InGaZnO4 in the amorphous phase, In atom (bonded to 6 O; 3.19 Å from the defect) at interstitial H (charge +1; as a hydroxyl; nearest metals In at 2.4 Å, In at 2.6 Å, Ga at 2.9 Å, In at 3.0 Å and Ga at 3.1 Å); LAK on r²SCAN geometries (remark: such values missed their lab check, which had only other elements; a learned potential made the glass); ¹¹⁵In NQCC (C_Q): -154 MHz
In2O3 in the amorphous phase, In atom (with a share of the trapped electrons; neighbours O at 2.10, 2.17, 2.25, 2.28 and 2.37 Å; nearest metal In at 2.94 Å; 5.31 Å from the defect) at interstitial H (charge -1; as a hydroxyl; nearest metals In at 2.5 Å, In at 2.5 Å, In at 2.6 Å, In at 2.8 Å and In at 2.8 Å); HSE06 on r²SCAN geometries (remark: such values missed their lab check, which had only other elements; a learned potential made the glass; it may ionize in a larger cell; metals trap two of the electrons, and in HSE06 such forms are almost never as stable as charge +1; includes a lasting rearrangement of the glass); ¹¹⁵In NQCC (C_Q): 232 MHz; η_Q: 0.60